DFT results

Task: estimate the r2SCAN+rVV10 result for a top In atom (originally bonded to 5 O) carrying 1 OCH3 (the surface has 1 H on its O atoms) on bare (111) facet of bixbyite-structured In2O3 (surface unit cell of 1.78 nm²) (remark: a state may be metastable).
Answer: Δz(In), outward positive -0.07 Å and N_b(In–surface), remaining 4